Computed values

The (110) surface of Cs3BAs2 (C2/c) (6.7 Å film) was studied in LDA (remark: doubtful: it includes the strain energy of another functional's geometry), where its surface formation energy equals 0.25 J/m². Within HISS+SOC, the (100) facet of Mo1 Nb3 Ta1 (P-1) (10.3 Å thin film) (remark: doubtful: it includes the strain energy of another functional's geometry) is found to have a surface formation energy of 2.77 J/m². The (100) facet of Al1 Au2 Ca1 Ga1 (I-4m2) (8.3 Å thin film) was studied in SevenNet-0 (machine-learned potential), where its surface formation energy equals 0.63 J/m². Within MACE-MPA-0 (machine-learned potential), the (110) facet of Hf4 Pd1 (I4/mmm) (9.0 Å thin film) is found to have a surface formation energy of 1.60 J/m². Within r2SCAN, the (0001) facet of Ag2 S2 Sr1 (P-3m1) (6.9 Å thin film) is found to have a surface formation energy of 0.41 J/m². Within PET-OMat-S (machine-learned potential), the (11-20) surface of Ba2AgAuAs2 (P-6m2) (9.1 Å film) is found to have a surface formation energy of 0.60 J/m². The (100) facet of Bi1 Ca1 Rh1 (Pnma) (3.6 Å thin film) was studied in r2SCAN, where its surface formation energy equals 0.73 J/m². The (110) facet of Al1 Co1 Pd1 Sc1 (F-43m) (6.5 Å thin film) was studied in SevenNet-l3i5 (machine-learned potential), where its surface formation energy equals 1.29 J/m². Within PBEsol, the (100) facet of Br1 Eu1 H1 (P4/nmm) (8.1 Å thin film) is found to have a surface formation energy of 0.58 J/m². The (101) facet of La4 O2 Sn3 Sr2 (I4/mmm) (4.8 Å thin film) was studied in PBEsol, where its surface formation energy equals 0.72 J/m². The (110) facet of Ag2 Au1 Pt1 (Pmm2) (4.6 Å thin film) was studied in PBEsol, where its surface formation energy equals 1.24 J/m². Within HSE06, the (100) surface of HfSbTe (Immm) (3.8 Å film) (remark: doubtful: it includes the strain energy of another functional's geometry) is found to have a surface formation energy of 0.84 J/m². Within HSE06, the (101) surface of Y3CuZn2 (P4/mmm) (6.6 Å film) (remark: doubtful: it includes the strain energy of another functional's geometry) is found to have a surface formation energy of 1.32 J/m². The (001) surface of Li2O (P42/mnm) (13.8 Å film) was studied in rev-vdW-DF2 (remark: doubtful: it includes the strain energy of another functional's geometry), where its surface formation energy equals 1.29 J/m². The (100) facet of La4 Se3 Sn1 (I4/mmm) (15.4 Å thin film) was studied in optPBE-vdW (remark: doubtful: it includes the strain energy of another functional's geometry), where its surface formation energy equals 0.64 J/m². The (100) facet of Na2 P1 S4 Tl1 (I-42m) (3.5 Å thin film) was studied in PBEsol, where its surface formation energy equals 0.30 J/m². The (110) surface of Ti2FePtSb2 (I-42d) (8.5 Å film) was studied in MACE-MPA-0 (machine-learned potential), where its surface formation energy equals 1.41 J/m². The (001) facet of Pt1 Y3 (Pnma) (16.1 Å thin film) was studied in r2SCAN, where its surface formation energy equals 1.22 J/m². The (100) facet of La3 Sn2 Zn2 (Immm) (8.9 Å thin film) was studied in r2SCAN+SOC (remark: doubtful: it includes the strain energy of another functional's geometry), where its surface formation energy equals 1.09 J/m². Within PET-OMat-S (machine-learned potential), the (100) facet of Mo4 Nb1 W1 (Cmm2) (9.5 Å thin film) is found to have a surface formation energy of 3.18 J/m². Within PBEsol, the (010) facet of In1 Na5 O4 (Pmmn) (11.4 Å thin film) is found to have a surface formation energy of 0.72 J/m². The (100) facet of Ac1 O1 P1 Zn1 (P4/nmm) (10.2 Å thin film) was studied in r2SCAN, where its surface formation energy equals 0.95 J/m². The (100) facet of Au1 Cu1 In1 Pt1 (I-4m2) (4.0 Å thin film) was studied in r2SCAN+SOC, where its surface formation energy equals 1.15 J/m². The (010) surface of Sr4Ca3Au2 (C2/m) (6.2 Å film) was studied in r2SCAN, where its surface formation energy equals 0.52 J/m².